Formula	Space group	Method	Formation energy [eV/atom]	expt.
PdIn$_2$	Pm$\bar{3}$m, cubic	DFT-r2SCAN	-0.4	-
Li8Al2S7	P-1	DFT-r2SCAN	-1.4	-
Pd5Be4P	R-3m	DFT-r2SCAN	-0.4	-
Li$_2$Mg$_{30}$Zn$_8$O$_{39}$	P4/mmm, tetragonal	DFT-r2SCAN	-2.6	-
CaSiO$_3$ (calcium metasilicate)	C2/c, monoclinic	DFT-r2SCAN	-3.2	CaSiO3 (wollastonite, P-1): formation enthalpy -1630 kJ/mol, or -3.379 eV/atom (298 K, derived from reaction equilibria, phase equilibrium experiments)
Cs$_3$AuO (cesium auride oxide)	Pnma, orthorhombic	DFT-r2SCAN	-0.8	-
Ni7FeO8	I4/mmm	r2SCAN+U	-1.3	-
Rb$_{12}$Zn$_{17}$GeS$_{24}$	C2, monoclinic	DFT-r2SCAN	-1.1	-
Sn$_2$Nb$_2$O$_7$	I$\bar{4}$2d, tetragonal	DFT-r2SCAN	-2.2	-
CsSc6Sb2Te7	P-31m	r2SCAN+rVV10	-1.3	-
PbNiO$_3$ (lead nickelate)	R$\bar{3}$, rhombohedral	DFT-HSE06	-1.0	-
Ta5S8	C2/m	r2SCAN+rVV10	-1.2	-